First-principles data

Task: estimate the r2SCAN+rVV10 result for the reaction O-AlMe2* + N2O → O-AlMe(OMe)* + N2 (oxidant's insertion; following O-H* + AlMe3 → O-AlMe2* + CH4; the grafted Al is bonded to one O and one OH of the surface) on hydroxylated (0001) surface of α-Al2O3 with a bridging OH density of 15.3 nm⁻² (1.37 nm² cell).
Answer: Bader charge of the reacting Al atom at the transition state 2.52 e, Bader charge of the reacting C atom at the transition state -0.37 e, Bader charge of the reacting N atom at the transition state 0.06 e and Bader charge of the reacting O atom at the transition state -0.61 e

Q: What does HISS give for Sc substituting for Si next to the H interstitial in 4H-SiC (space group P6_3mc) (on the quasi-cubic site of Si, net spin 1 μB at charge -1 and 0 μB at charge -2, in a metastable form at charge -1) (remark: one charge is never the lowest (negative U); such values missed their lab check)?
A: The vertical emission energy if radiative (electron capture at charge -1) is 1.00 eV, the vertical photoionization energy (electron release from charge -2) is 2.71 eV, the vertical emission energy if radiative (hole capture at charge -2) is 0.97 eV and the vertical photoionization energy (hole release from charge -1) is 2.68 eV.

Q: What does r2SCAN on HSE06 geometries give for Mg substituting for Ti next to an O-site vacancy in rutile (TiO2) (charge -1, spin 1/2, about C1 symmetry, nucleus: O with 2 Ti at 1.83 to 1.97 Å and 1 Mg at 1.97 Å, 1.97 Å from the atom with the most spin) (remark: the sign means little, as η is near 1)?
A: The quadrupole coupling eQVzz/h of ¹⁷O is -1.97 MHz.

Task: estimate the harmonic transition-state theory on optB88-vdW//rev-vdW-DF2 result for the dissociation of adsorbed AlHCl2 into adsorbed AlCl2 and H on Co(0001) (remark: the same calculation in rev-vdW-DF2 missed its lab check on barriers; no saddle, as the path falls straight to the products).
Answer: log10 of the backward rate constant in s⁻¹ (300 °C, per site at unit coverages) 7.4 and log10 of the reaction probability per collision from the gas (300 °C) 0.0

Task: estimate the DFT-PBEsol result for Hf migration by the interstitial mechanism in α-quartz GeO2 (space group P3121) (path: the lowest for long-range travel along one line, charge +4) (remark: a rival form or path lies close; not checked against measurements).
Answer: migration volume (positive if pressure raises the barrier) 4.9 Å³, slope of the migration barrier with tensile biaxial strain in the (001) plane -52 meV/%, slope of the migration barrier with tensile strain under uniaxial stress along [100] (minimum over orientations) -65 meV/% and slope of the migration barrier with tensile strain under uniaxial stress along [100] (maximum over orientations) 22 meV/%

Q: What does ωB97X-D3(BJ) give for the gas-phase oxygen transfer Ir(hfac)(CO) + N2O → IrO(hfac)(CO) + N2 (hfac: hexafluoroacetylacetonate)?
A: The reaction entropy at 298 K and 1 bar is 8.8 J/(mol K) and the zero-point contribution to the reaction enthalpy is -9.1 kJ/mol.

Q: What does HSE06 ΔSCF on r2SCAN+rVV10 geometries give for a C atom (bonded to H and 2 O, and to O of the surface) of intact adsorbed HCOOH on clean hexagonal La2O3(0001) (coverage 0.83 per nm²) (remark: not checked against measurements; at best metastable, as a reacted form is lower; a bond of the surface opens; a little less sure, as it converged slowly)?
A: The core-level C 1s binding-energy shift (relative to C bonded to H and 2 O in gaseous HCOOH) is -2.57 eV.

Task: estimate the DFT-PBEsol result for grain-boundary V in bcc Mo, S3 (111)[1-10] symmetric tilt boundary (one solute atom per 0.69 nm²) (remark: the same calculation in r2SCAN missed its lab check).
Answer: segregation energy from a substitutional site in bulk Mo (negative if bound) (most stable site) 0.00 eV

Task: estimate the RPBE//rev-vdW-DF2 result for CCHC(O)O adsorbed on Pt(111) (remark: the same calculation in rev-vdW-DF2 missed its lab check).
Answer: formation energy (against CH4(g), H2O(g) and H2(g)) 5.93 eV

Task: estimate the DD-RSH-CAM result for Pt substituting for Hf in ordered Hf0.5Zr0.5O2 (space group Cmmm) (remark: a charge may not be stable).
Answer: emission width at 300 K (hole capture at charge -1) 0.86 eV

Task: estimate the DFT-r2SCAN result for an O atom (bonded to 2 In and 2 Zn; 3.14 Å from the defect) at an O vacancy (charge +2; the missing O was bonded to 2 In and 2 Zn; nearest metals In at 2.4 Å, In at 2.4 Å, Zn at 2.5 Å, Zn at 2.5 Å and Zn at 2.8 Å) in amorphous In-Zn-O with In:Zn = 1:2 (remark: such values missed their lab check; a learned potential made the glass; includes a lasting rearrangement of the glass).
Answer: quadrupole coupling C_Q of ¹⁷O 2.79 MHz and field-gradient asymmetry η 0.43

Task: estimate the optB88-vdW//rev-vdW-DF2 result for Al(N(CH3)2)2Cl on Al-terminated Ni2Al3(10-11) (remark: the same calculation in rev-vdW-DF2 missed its lab check).
Answer: adsorption energy (negative if bound) -3.48 eV and formation energy (against Al(s), CH4(g), NH3(g), HCl(g) and H2(g)) -1.62 eV

Task: estimate the r2SCAN+rVV10 result for the reaction N-SiHCl2* + H → N-SiCl2* + H2 (hydrogen abstraction by a radical; following N-H* + SiHCl3 → N-SiHCl2* + HCl; the grafted Si is bonded to one NH of the surface) on β-Si3N4(0001) terminated with 6.0 NH2 and 6.0 NH groups per nm² (1.50 nm² cell).
Answer: highest occupied level of the slab (before the step, relative to vacuum) -4.84 eV, lowest unoccupied level of the slab (before the step, relative to vacuum) -0.80 eV, highest occupied level of the slab (after the step, with any gaseous product gone, relative to vacuum) -4.90 eV and lowest unoccupied level of the slab (after the step, with any gaseous product gone, relative to vacuum) -3.04 eV

Q: What does ωB97M-V/SMD//B3LYP-D4 give for the H3O⁺-assisted aqueous hydrolysis of the Ti-O bond in the Ti silicate cluster TiF3-OSi(OH)3 (3 further explicit waters, etchant at 1 mol/L, hydrolysis) (remark: this method missed its lab check; includes the metal's uptake of water; the metal may hold too few waters; forms with a further bridge, which can be much lower, were left out)?
A: The electronic energy of the reactant complex relative to the separated reactants is -89.8 kJ/mol, the electronic energy of the transition state relative to the separated reactants (Ti-O breaks) is -36.2 kJ/mol and the electronic energy of the product complex relative to the separated reactants is -85.4 kJ/mol.

Q: What does PBEsol ΔSCF on HSE06 geometries give for an O atom (bonded to 1 O at 1.46 Å and 2 Hf at 2.25 to 2.29 Å; bonded to the added O; 1.9 Å into the amorphous HfO2 from the interface) at interstitial O (charge 0; 0.5 Å into the amorphous HfO2 from the interface) in a stack of a-HfO2-coated a-InGaZnO4 (remark: atoms' shifts narrowly missed their lab check; one small model of the interface)?
A: The core-level O 1s binding-energy shift (relative to the mean line inside the amorphous HfO2 without the defect) is 2.36 eV, the initial-state part of the O 1s shift (relative to the mean line inside the amorphous HfO2 without the defect) is 2.28 eV and the final-state (screening) part of the O 1s shift (relative to the mean line inside the amorphous HfO2 without the defect) is 0.08 eV.

Task: estimate the HSE06-D3(BJ)//r2SCAN+rVV10 result for the reaction O-Hf(C5H5)(NMe2)2* + H2O → O-Hf(C5H5)(NMe2)(OH)* + HNMe2 (co-reactant's ligand exchange; following O-H* + HfCp(NMe2)3 → O-Hf(C5H5)(NMe2)2* + HNMe2; the grafted Hf is bonded to one O and one OH of the surface) on amorphous HfO2 with 6.7 OH groups per square nanometer (1.19 nm² cell) (remark: r2SCAN+rVV10 missed its lab check on barriers; a higher saddle may lie on the way; one patch of a glass that a learned potential made; the barrier may be largely the molecule's release from another site).
Answer: activation barrier (from the adsorbed state) 0.76 eV, transition-state energy (relative to the separated reactants) -0.05 eV and reverse barrier (from the adsorbed products) 1.51 eV